{"compound": "K₂PdAs₂", "space_group": "Cmcm", "method": "HSE06 with spin-orbit coupling", "calculated E_gap [eV]": 1.56}
{"compound": "ScNi2Al3", "space_group": "P6/mmm", "system": "compare: mixture", "method": "LDA against the same mixture", "LDA energy relative to the mixture of competing phases [meV/atom]": 42}
{"compound": "NaCuZrS3", "space_group": "Cmcm", "method": "r2SCAN+rVV10", "ρ_calc [g/cm3]": 3.96, "formation energy with respect to competing phases [meV/atom]": -18, "energy of cohesion [eV per atom]": 4.83}
{"compound": "CsBi2F7", "space_group": "R-3m", "method": "r²SCAN", "ρ_calc [g/cm3]": 6.14, "formation energy with respect to competing phases [meV/atom]": 59, "energy of cohesion [eV per atom]": 3.80}
{"compound": "LiBePO₄", "space_group": "I4̄", "method": "GGA-PBE", "V/N [Å^3/atom]": 10.2}
{"compound": "Pd3Pb2S2", "space_group": "Pmna", "experiment": "Pd3Pb2S2 (laflammeite, monoclinic): density = 9.41 g/cm³ (natural mineral, calculated from X-ray cell)", "method": "GGA-PBE", "ρ_calc [g/cm3]": 8.81, "formation energy with respect to competing phases [meV/atom]": 31, "energy of cohesion [eV per atom]": 3.71, "total density of states (TDOS) at EF [per eV per atom]": 0.30}
{"compound": "Li₅CuO₂S", "space_group": "P4/mmm", "method": "HSE", "calculated Eg (direct) [eV]": 3.76}
{"compound": "K₂CdO₂", "space_group": "I4/mmm", "method": "r2SCAN+rVV10", "net spin moment [μB/atom]": 0.00}